Compound, System, Theory, Remark, Intrinsic activation energy (relative to the adsorbed reactant) [eV], TS energy relative to separated reactants [eV], "Effective barrier, defined as the largest rise from any state to a later state [eV]"
Si(111) terminated with one H per outermost Si atom, "etch step H(g) → H (on the site's own Si), with the surface's Si-Si (the named bond) parted, which frees SiH2(OH)2 (the first reaction of H• near the Si-Si back bond of (*Si)SiH(OH)2), cell area 1.15 nm²", rev-vdW-DF2//r²SCAN+rVV10, r2SCAN+rVV10 missed its lab check on barriers; another bond may react more easily; semilocal DFT tends to lower or remove radicals' barriers, 0.04, -0.01, 0.04